DFT results

Task: estimate the PET-MAD-S 1.6 (machine-learned potential) result for RaNaAgSiS4 (C2) (remark: doubtful).
Answer: enthalpy of mixing ΔH_mix from the I222 end members RaAg₂SiS₄ and RaNa₂SiS₄ -10.23 meV per atom